{"formula": "free-standing (111) slab of polar orthorhombic (Pca21) ZrO2 with 6 cation layers", "case": "polar axis c, with 1 × (OH⁻ added on the positive face and H⁺ added on the negative face), doped with 1 Ge for Zr per 46 Å² cell, dopants in the outermost cation layer at the polarization's negative face", "xc": "LDA on r2SCAN+rVV10 geometries", "remark": "the same calculation in r2SCAN+rVV10 missed its lab check; includes a lasting rearrangement of the host", "segregation energy per Ge atom from the film center, negative if favored [eV per Ge]": -0.484}
{"formula": "bixbyite In2O3", "case": "point defect As_O, q = +2, S = 1/2, approximately C1 symmetry", "xc": "PBEsol on HSE06 geometries", "remark": "this charge is never the stable one", "N↑ − N↓ summed over all As atoms [electrons]": 0.52, "N↑ − N↓ summed over all In atoms [electrons]": 0.09, "N↑ − N↓ summed over all O atoms [electrons]": 0.39}
{"formula": "In dangling bond (backed by two As and two O) with added H near the interface of Al2O3 on In-terminated InAs(001)", "case": "1.0 Å below interface 1 on the InAs side, top Al2O3/cation-terminated InAs(001) interface", "xc": "HISS", "remark": "one site in one model; a lower structure may be missing; a form with H as a separate proton is probably lower; not checked against measurements", "energy of reaction for passivation, with the atomic chemical potential fixed by H2 molecules and E_F at the centre of the InAs band gap (negative if energy is released) [eV]": 1.69}
{"formula": "6-atom rhenium nucleus on clean θ-TaN(0001) (Ta-terminated)", "case": "best structure from the search, no reaction with the substrate", "xc": "r2SCAN+rVV10", "remark": "this method missed its lab check; a larger cell may hold a lower, longer shape; the program warned about an electronic state; the slab's magnetism may be an artefact", "E_b = [n E_adatom/slab − E_cluster/slab − (n − 1) E_slab]/n [eV]": 0.21, "E_(N−1) + E_1 − E_N (adsorbed clusters and isolated adatom) [eV]": 0.39, "energy per atom relative to the bulk metal [eV]": 0.81, "energy released per atom on forming the adsorbed cluster from free gas-phase atoms (positive if exothermic) [eV]": 7.15, "E_4 + E_2 − E_N (adsorbed clusters, N the total number of atoms) [eV]": 0.63, "E_3 + E_3 − E_N (adsorbed clusters, N the total number of atoms) [eV]": 0.91}
{"formula": "o-HfO2", "sg": "Pca2_1, #29", "case": "(F_O + Sr_Hf) complex, most favourable atomic arrangement for each defect charge", "xc": "DD-r2SCAN", "remark": "not checked against measurements", "trace of the relaxation volume tensor for q = -3, E_F at the VBM [Å^3]": 16.3, "relaxation volume ΔV_rel of the -3 charge state, Fermi energy at the conduction band edge [Å^3]": 10.8, "rate of change of the formation energy with equibiaxial tensile strain in (001), charge -3, Fermi level at the top of the valence band [meV/%]": -234, "dE^f/dε under [100] uniaxial tension, charge state -3, E_F = E_V [meV/%]": -28}
{"formula": "reaction Co(EtCp)2(g) + H2(g) + 2 SiH4(g) → CoSi2(s) + 7 C2H4(g)", "xc": "optB88-vdW//rev-vdW-DF2", "remark": "this method missed its lab check, putting depositions too far uphill", "ΔE_elec of reaction [eV]": 0.25, "thermodynamic driving force as ΔG of reaction at 200 °C, each gas at 1 bar [eV]": -1.91, "thermodynamic driving force as ΔG of reaction at 300 °C, each gas at 1 bar [eV]": -2.44, "thermodynamic driving force as ΔG of reaction at 400 °C, each gas at 1 bar [eV]": -2.96}
{"formula": "wurtzite Al0.67Sc0.33N co-doped with Mg (2.08% of cation sites) and Si (2.08% of cation sites)", "case": "0 GPa, Al30Sc16SiMgN48 quasirandom supercell, single configuration", "xc": "HSE06", "open-circuit longitudinal sound velocity along the c axis [km s⁻¹]": 8.83}
{"formula": "bare Ru(0001)", "case": "C atom (bonded to H and 2 C, and to Ru of the surface; C-C 1.43 to 1.46 Å, C-surface Ru 2.22 Å) of intact adsorbed Ru(acac)3, coverage 0.63 per nm²", "xc": "RPBE ΔSCF on r2SCAN+rVV10 geometries", "remark": "not checked against measurements; partly dissociated, with a bond stretched by over 18%", "E_B(C 1s) + Φ(adsorbate-free surface) − E_B(C 1s of C bonded to 4 H in gas-phase CH4) [eV]": -1.95}
{"formula": "a-GaZnO (Ga:Zn = 5:1)", "case": "Ga atom (bonded to 4 O; 3.40 Å from the defect) at an O vacancy with one H 2.9 Å away (charge -1; as H on metal; the missing O was bonded to 3 Ga; the metals nearest to the vacant site are Ga at 1.6 Å, Ga at 1.6 Å, Ga at 2.1 Å, Ga at 3.4 Å and Ga at 3.4 Å)", "xc": "r2SCAN", "remark": "not checked against measurements; a learned potential made the glass; metals trap two of the electrons; without the cell's charged background, about 0.2 eV higher per unit of positive charge; with the core hole its sign may differ", "Ga 1s binding energy shift in the initial-state approximation, relative to the Ga mean in the pristine film [eV]": -0.04, "defect-induced initial-state shift in the Ga 1s binding energy of the same atom [eV]": -0.04}
{"formula": "α-Al2O3", "case": "point defect Pt_Al, charge 0, spin 1/2, about C1 symmetry, nucleus: Pt with 6 O at 2.00 to 2.19 Å, part of the defect and with the most spin", "xc": "r2SCAN on HSE06 geometries", "remark": "transition-metal guests' couplings missed their lab check; much of the isotropic part may be the PAW potential's error; the orbital term is left out, and may be large; in a test radical the isotropic part was over 25% off the all-electron value", "¹⁹⁵Pt isotropic hyperfine constant [MHz]": -373}
{"formula": "polar orthorhombic (Pca21) Hf0.75Zr0.25O2 with Ge on 3.12% of the cation sites", "case": "stress-free, one quasi-random Hf23Zr8GeO64 cell, uniform polarization reversal with oxygen crossing the cation planes, through Pbcm", "xc": "LDA", "remark": "the same calculation in r2SCAN+rVV10 missed its lab check; real films switch at far lower fields", "forward-switching intrinsic E_c, from the steepest gradient of the energy–polarization path [MV/cm]": 16.1, "intrinsic E_c from the steepest slope of the path (backward) [MV/cm]": 16.4}
{"formula": "clean gold (111) surface", "case": "ordered monolayer of the carboxylic acid C12H24O3 (R-COOH → RCOO* + ½ H2, R = 11-hydroxyundecyl), Γ = 4.58 molecules nm⁻², 1/cell", "xc": "rev-vdW-DF2", "remark": "this kind of calculation missed its lab check; without the herringbone reconstruction", "d_SAM (top uncoated-surface atom to top adsorbate atom, excl. H) [Å]": 14.6}
{"formula": "amorphous InGaZnO4 with 6.9 OH per nm²", "case": "band of the bend of OH bonded to Ga and In (one mode per cell) at the reacting site after the step O-H* + O-HfCl3* → (O)2HfCl2* + HCl (earlier: HfCl4 binds at O-H and loses Cl as HCl), 1.2 nm² cell", "xc": "rev-vdW-DF2", "remark": "not checked against measurements; one small patch, and a learned potential made the glass; the product may have lower forms", "infrared intensity per cell for polarization perpendicular to the surface [km/mol]": 27}
{"formula": "fluorinated bixbyite Y2O3(111) with 3.1 F/nm²", "case": "reaction YI* + 2 F* → Y vacancy + YF2I(g) at a top Y atom (originally bonded to 3 O and 3 F), A = 1.94 nm² per surface cell", "xc": "HSE06-D3(BJ)//r2SCAN+rVV10", "remark": "not checked against measurements; a state may be metastable", "ΔE_des of the etch product [eV]": 8.71}
{"formula": "SiHCl3(a) → SiHCl2(a) + Cl(a) on Si-terminated TaSi2(10-12) predosed to a coverage of 17.7 Ta atoms/nm²", "case": "lateral cell area: 1.53 nm²", "xc": "RPBE//rev-vdW-DF2", "remark": "the layer has a lower arrangement that the search missed; the saddle is mainly another motion than the bond's breaking; further bonds break past the saddle", "E_TS − E(gas-phase reactant) [eV]": 0.26}
{"formula": "TiN(111) slab capped by a complete layer of NH in place of the next N plane", "case": "surface N atom (bonded to H and 3 Ti, and to Hf of the adsorbate; donating an H bond to Br; 0.1 Å above the adsorbate-free surface's top heavy atom; one of 3 alike) beside intact adsorbed HfBr4, adsorbed at a surface density of 1.08 × 10¹⁴ per cm²", "xc": "r2SCAN ΔSCF on r2SCAN+rVV10 geometries", "remark": "its lab check passed, but had no case like this; an idealized termination", "N 1s core-level binding energy relative to E_F (calibrated against one experimental peak) [eV]": 396.81, "nitrogen 1s core-electron binding energy shift (ΔCEBE) from the same level in the substrate [eV]": -0.41, "initial-state contribution to the N 1s core-level shift relative to the substrate peak [eV]": -0.86, "N 1s final-state shift vs. the substrate line [eV]": 0.45}